Simulation summary

When NiPO₃ [C2/m] is calculated with DFT (PBE) (remark: doubtful), the hole effective mass (harmonic mean over directions) is 3.410 m_0.

We ran DFT (PBE) on ZnSnO3 [R32] (-2.4% biaxial strain in the (0001) plane) and found that its hole effective mass (harmonic mean over directions) is 1.564 m_0, its energy relative to the unstrained structure is 13.94 meV per atom and its avg. in-plane stress (+ = tension) is -7.745 GPa.

When ordered Ba₀.₅Sr₀.₅HfO₃ [Fm-3m] is calculated with SCAN (remark: doubtful), the hole effective mass (harmonic mean over directions) is 1.259 m_0.

We ran DFT-LDA on PbMgSe2 [Cm] (remark: doubtful: the gap is so narrow that the bands may be inverted) and found that its hole effective mass (harmonic mean over directions) is 0.118 m_0.

We ran DFT-LDA on ZrSi₇C₈ [P3m1] and found that its hole effective mass (harmonic mean over directions) is 0.995 m_0.

When a sheet of Bi4S3Te3 (+1.6% biaxial strain in its plane) is calculated with PBE+D3(BJ) (remark: doubtful), the hole effective mass (harmonic mean over directions) is 0.300 m_0.

When tetragonal Ruddlesden-Popper Sr3Hf2O7 [I4/mmm] is calculated with DFT (PBEsol), the hole effective mass (harmonic mean over directions) is 1.341 m_0.

We ran mBJ on Si₂GeO₆ [C222] (biaxial ε∥ = +2%, (010) plane) (remark: doubtful) and found that its hole effective mass (harmonic mean over directions) is 3.735 m_0.